First-principles data

At the vdW-DF-cx level, the rhombohedral strontium zincate (112̄0) surface (#166) (film 5.7 angstroms in thickness) shows an ionization potential (IP) of 3.80 eV. According to N12-SX, the trigonal CsHgTlCl₆ (112̄0) surface (#149) (film 3.4 angstroms in thickness) has an ionization potential (IP) of 8.03 eV.